| compound | symmetry | system | functional | N$_p$↑ − N$_p$↓ in the atom's PAW sphere [electrons] |
|---|---|---|---|---|
| baddeleyite-type HfO$_2$ | - | vanadium atom occupying a Hf lattice site, charge -2, spin 3/2, about C1 symmetry, nucleus: O with 3 Hf at 2.09 to 2.19 Å and 1 V at 2.20 Å, 2.2 Å from the atom with the most spin | HSE | 0.001 |
| beta-Ga2O3 | C2/m | C on O's site next to Mg on Ga's site, charge 0, spin 1/2, on the O site with 3 Ga at a mean 1.91 Å and the Ga site with 6 O at a mean 2.00 Å, about C1 symmetry, nucleus: O with 1 C at 1.42 Å and 2 Ga at 1.91 to 2.17 Å, 1.42 Å from the atom with the most spin | HSE | 0.095 |